{"formula": "gas-phase reaction Al(N(CH3)2)2(dmap) → AlH(N(CH3)2)(dmap) + CH3NCH2", "case": "dmap: 1-dimethylamino-2-propoxide", "xc": "ωB97M-V//PBE0-D3(BJ)", "remark": "this method missed its lab check on main-group barriers", "single-step activation enthalpy at 298 K [kJ/mol]": 212.4}
{"formula": "a-Al2O3 with a surface OH coverage of 7.2 per nm²", "case": "reaction [C6H6N]* + HfCl4 → Cl* + [C6H6N]HfCl3 at a full inhibitor layer of aniline (bound by aniline + OH* → C6H6N* + H2O; 4.5 per nm²), 1.11 nm² cell, gas at 10 Pa", "xc": "transition-state theory on HSE06-D3(BJ)//r²SCAN+rVV10", "remark": "not checked against measurements; from a constrained structure, not a true saddle; one patch of a glass that a learned potential made; the constraint may raise the top; the slab has a lower form; the true top may be higher; with estimated vibrations", "base-10 logarithm of the per-site net rate in s⁻¹ at 150 °C, assuming no competing reactions": -21.7, "base-10 logarithm of the per-site net rate in s⁻¹ at 250 °C, assuming no competing reactions": -17.6, "base-10 logarithm of the per-site net rate in s⁻¹ at 350 °C, assuming no competing reactions": -14.7}
{"formula": "OH-terminated a-SiO2 with 2.8 HF/nm² adsorbed (rearranged structure)", "case": "reaction HF(g) → HF(surface, split or whole), 1.45 nm² cell", "xc": "(RPA+rSE)@PBEsol//r²SCAN+rVV10", "remark": "not checked against measurements; a rebuilt layer, which a real surface needn't reach; one patch of a glass that a learned potential made", "mean energy change of the reaction on going from zero to this coverage [eV]": -0.97}
{"formula": "amorphous Ga-Zn-O with Ga:Zn = 2:1", "case": "O atom (neighbours Ga at 1.84 Å (which has 4 O), Ga at 1.89 Å (3 O), Ga at 2.06 Å (5 O); 2.91 Å from the defect) at an O vacancy (charge +1; the missing O was bonded to 2 Ga and 1 Zn; nearest metals Zn at 1.6 Å, Ga at 1.7 Å, Ga at 2.7 Å, Ga at 3.2 Å and Ga at 3.5 Å)", "xc": "HSE06 on r²SCAN geometries", "remark": "a learned potential made the glass; this form is never the stable one in HSE06", "s contribution to the local spin moment in the PAW sphere [electrons]": 0.004, "p contribution to the atom's net spin in its projector augmented-wave (PAW) sphere [electrons]": 0.089}